{"formula": "non-crystalline SiO2 with 4.1 surface OH groups per square nanometer", "case": "bis(cyclopentadienyl)ruthenium adsorbed on a full inhibitor layer of trimethoxy(propyl)silane (bound by Si(nPr)(OMe)3 + H* → SiC5H13O2* + CH4O; 2.8 per nm²), less one molecule per cell,, 1.45 nm² cell, gas at 10 Pa", "xc": "transition-state theory on rev-vdW-DF2//r²SCAN+rVV10", "remark": "not checked against measurements; one patch of a glass that a learned potential made; the slab has a lower form; with estimated vibrations", "log10 θ_mol,eq (fractional, non-reactive) at 250 °C": -6.8}
{"formula": "gaseous In(O)H", "case": "name: hydridooxoindium", "xc": "ωB97X-D3(BJ)", "In Hirshfeld charge [e]": 0.64, "O Hirshfeld charge [e]": -0.56, "H Hirshfeld charge [e]": -0.08}